DFT-r2SCAN run on a-InGaZnO4 at a low density of 5.53 g/cm³, O atom (bonded to 2 In and 1 Zn; 3.93 Å from the defect) at an O vacancy holding one H (charge +1; as H on metal; the missing O was bonded to 1 In, 1 Ga and 1 Zn; nearest metals Zn at 1.9 Å, In at 2.1 Å, Ga at 2.7 Å, Zn at 3.4 Å and Zn at 3.4 Å) (remark: such values missed their lab check; a learned potential made the glass; includes a lasting rearrangement of the glass; the sign means little, as η is near 1) finished: quadrupole coupling C_Q of ¹⁷O = -4.02 MHz, field-gradient asymmetry η = 0.93